DFT results

| formula | space group | system | functional | remark | result |
|---|---|---|---|---|---|
| Mg<sub>4</sub>Zn<sub>3</sub>O<sub>7</sub> | R3m, #160 | +1% (0001) biaxial strain | rigid-ion Morse (force field) | - | strain energy 2.077 meV atom⁻¹; mean biaxial stress (tension positive) 3.505 GPa |
| layered lithium cobaltate | R-3m, #166 | -1.5% (11-20) biaxial strain, out-of-plane dimension fixed | BLYP | - | strain energy 3.963 meV atom⁻¹; mean biaxial stress (tension positive) -5.150 GPa |
| 1T-hafnium(IV) sulfide | P-3m1, #164 | -1% (0001) biaxial strain | PET-OMat-S+D3(BJ) (machine-learned potential) | - | strain energy 2.357 meV atom⁻¹; mean biaxial stress (tension positive) -1.834 GPa |
| NbMoRuCo | Pmmm | +2.4% biaxial strain in the (001) plane | GGA-PBEsol | doubtful | strain energy 10.48 meV atom⁻¹ |